Relaxed structures from a DFT study of one Ar atom in amorphous GeSe

They can include metastable forms, forms that only their symmetry keeps from distorting, and reference structures, such as a clean host or a free molecule. Many lattices were held, and may come from another functional. Learned potentials proposed many of the starting structures, and made any amorphous part.

A cell of the film with one added Ar (1 Ar, 52 Ge and 52 Se atoms), relaxed in r2SCAN+rVV10:
105
Lattice="14.2856 0.0375 0.1469 0.0337 13.5841 0.0156 0.1496 0.0178 14.1704" pbc="T T T"
Ge 10.356 5.708 0.177
Se 7.457 12.433 0.217
Ge 0.134 5.746 0.319
Se 3.543 2.541 0.474
Se 12.764 2.799 0.606
Ge 2.586 10.237 0.624
Se 3.917 12.534 0.674
Ge 7.213 7.196 0.844
Ge 14.092 12.546 1.103
Se 3.021 6.421 1.249
Se 9.525 7.646 1.24
Ge 6.589 4.838 1.39
Se 12.138 10.921 1.574
Se 6.175 9.183 1.662
Ge 5.968 0.216 1.787
Ge 11.121 4.039 1.835
Ge 4.186 4.453 1.773
Se 9.341 2.44 1.996
Ge 0.293 1.719 2.18
Ge 11.001 13.017 2.691
Se 1.139 11.294 2.796
Ge 7.814 3.853 3.295
Se 14.043 7.615 3.256
Ge 13.5 9.949 3.352
Se 2.817 0.986 3.498
Se 0.413 3.858 3.452
Se 6.885 12.363 3.571
Ge 3.904 3.14 3.807
Ge 5.717 8.605 3.897
Se 13.051 0.417 4.037
Ge 12.385 4.356 3.982
Se 5.485 6.274 4.348
Se 10.009 11.511 4.469
Se 3.924 9.936 4.55
Ge 6.15 2.557 4.684
Se 9.127 5.184 4.725
Se 10.655 8.105 4.847
Ge 12.562 6.685 4.958
Ge 11.967 2.236 5.197
Ge 11.856 10.178 5.203
Se 9.691 1.604 5.327
Ge 6.416 0.19 5.391
Se 7.386 9.074 5.544
Ge 3.042 7.198 5.606
Ge 2.643 1.082 5.902
Ge 3.318 3.588 6.137
Se 0.979 8.732 6.47
Ge 6.655 6.742 6.573
Se 4.404 13.139 6.554
Ge 8.896 3.645 6.747
Ge 10.197 13.057 6.674
Ge 5.278 10.063 6.76
Se 5.638 3.511 6.861
Se 1.018 13.187 6.918
Se 2.098 5.297 7.074
Ge 13.299 7.526 7.212
Se 7.779 13.103 7.255
Ge 12.286 2.5 7.612
Se 4.516 7.793 7.606
Ge 12.09 9.654 7.621
Se 11.024 4.494 7.783
Se 0.236 3.044 7.955
Se 9.917 10.423 8.256
Ge 1.727 10.135 8.423
Ge 1.081 1.011 8.836
Se 11.445 0.816 9.05
Se 3.348 1.831 9.235
Se 13.246 6.536 9.344
Ge 5.151 13.511 9.343
Se 13.534 10.589 9.375
Se 6.776 10.302 9.577
Ge 9.253 1.878 9.672
Se 9.3 7.101 9.682
Se 6.167 5.062 10.163
Se 2 8.162 10.229
Ge 8.884 9.372 10.177
Se 3.542 11.747 10.287
Ge 13.863 8.447 10.678
Se 0.202 13.482 10.686
Se 8.631 13.295 10.844
Ar 13.511 3.692 11.035
Ge 10.847 12.079 11.281
Ge 7.952 6.063 11.355
Ge 5.142 10.157 11.443
Ge 3.707 2.428 11.713
Se 10.435 3.06 11.676
Se 5.593 0.836 11.847
Ge 2.259 13.208 12.08
Se 9.746 10.048 12.244
Ge 5.27 4.324 12.269
Se 1.573 5.005 12.399
Ge 2.948 8.64 12.502
Ge 12.294 1.457 12.691
Se 6.787 7.697 12.727
Ge 8.911 4.461 12.945
Ge 3.648 6.188 12.985
Se 12.412 6.237 12.996
Ge 5.617 12.2 13.009
Ge 8.783 0.813 13.131
Ge 12.813 8.744 13.05
Se 1.014 11.272 13.149
Ge 1.675 2.572 13.175
Se 11.035 13.15 13.662
Ge 6.994 3.186 13.766
Se 0.777 8.17 13.944

A cell of the film (52 Ge and 52 Se atoms), relaxed in r2SCAN+rVV10:
104
Lattice="14.2856 0.0375 0.1469 0.0337 13.5841 0.0156 0.1496 0.0178 14.1704" pbc="T T T"
Ge 0.063 5.614 0.238
Ge 10.341 5.663 0.169
Se 7.596 12.485 0.256
Se 3.503 2.45 0.495
Se 12.785 2.8 0.584
Ge 2.642 10.167 0.67
Se 4.011 12.455 0.678
Ge 7.187 7.16 0.841
Se 2.969 6.315 1.137
Ge 14.165 12.552 1.099
Se 9.509 7.629 1.177
Ge 6.586 4.787 1.364
Se 12.184 10.972 1.534
Ge 4.172 4.389 1.726
Se 6.179 9.158 1.678
Ge 6.015 0.219 1.797
Ge 11.12 3.994 1.831
Se 9.332 2.405 2.022
Ge 0.355 1.743 2.204
Ge 11.072 13.073 2.657
Se 1.178 11.268 2.803
Se 14.041 7.622 3.228
Ge 7.794 3.837 3.3
Ge 13.507 9.957 3.325
Se 0.441 3.926 3.408
Se 2.768 1.012 3.564
Se 6.838 12.37 3.623
Ge 3.86 3.187 3.828
Ge 5.675 8.577 3.908
Ge 12.412 4.366 3.971
Se 13.101 0.468 4.077
Se 5.446 6.244 4.318
Se 10.021 11.564 4.388
Se 3.868 9.89 4.55
Ge 6.099 2.585 4.713
Se 9.111 5.182 4.71
Se 10.631 8.119 4.772
Ge 12.54 6.702 4.915
Ge 11.829 10.192 5.147
Ge 12.123 2.314 5.32
Ge 6.344 0.215 5.422
Se 9.847 1.643 5.383
Se 7.309 9.066 5.583
Ge 2.915 7.107 5.651
Ge 2.611 1.161 5.971
Ge 3.255 3.613 6.162
Se 0.935 8.71 6.507
Ge 6.591 6.685 6.558
Se 4.306 13.139 6.587
Ge 8.868 3.633 6.714
Ge 10.181 13.055 6.703
Ge 5.168 9.988 6.775
Se 5.579 3.546 6.89
Se 0.778 13.581 6.982
Se 1.877 5.208 7.064
Ge 13.231 7.506 7.204
Se 7.747 13.176 7.271
Se 4.448 7.69 7.612
Ge 12.024 9.64 7.57
Ge 12.32 2.654 7.795
Se 10.931 4.567 7.798
Se 9.842 10.381 8.192
Ge 1.647 10.146 8.45
Se 11.365 0.817 8.981
Ge 1.008 1.132 9.055
Se 14.19 3.27 9.136
Se 3.326 1.817 9.278
Se 13.442 10.568 9.35
Se 13.116 6.539 9.36
Ge 5.132 13.462 9.373
Se 6.769 10.31 9.584
Ge 9.225 1.938 9.674
Se 9.262 7.108 9.701
Se 6.16 5.015 10.155
Se 1.924 8.166 10.186
Ge 8.879 9.387 10.179
Se 3.569 11.689 10.349
Ge 13.791 8.441 10.671
Se 0.231 13.303 10.753
Se 8.638 13.365 10.897
Ge 10.87 12.122 11.14
Ge 7.914 6.06 11.364
Se 10.546 3.256 11.502
Ge 5.201 10.112 11.485
Ge 3.719 2.36 11.732
Se 5.621 0.801 11.845
Ge 2.296 13.121 12.147
Se 9.8 10.099 12.208
Ge 5.249 4.272 12.251
Se 1.409 4.82 12.282
Ge 12.506 1.754 12.427
Ge 2.88 8.544 12.488
Se 6.707 7.655 12.736
Ge 8.933 4.436 12.89
Ge 3.515 6.054 12.872
Se 12.378 6.147 12.933
Ge 5.747 12.168 13.025
Ge 1.655 2.43 13.133
Ge 12.779 8.66 13.062
Ge 8.965 0.84 13.178
Se 1.063 11.194 13.206
Se 11.37 13.307 13.4
Ge 7.022 3.136 13.728
Se 0.762 8.072 13.905
